Task: estimate the DFT (LDA) result for Ag₂S₃ in No. 166.
Answer: DOS within ~0.2 eV of E_F 0.466 states/eV per atom

Task: estimate the DFT-PBEsol result for V₄Ru₃Co in No. 123.
Answer: DOS within ~0.2 eV of E_F 1.297 states/eV per atom, spin polarization near the Fermi level -13.85 % and maximum local spin moment 0.965 μ_B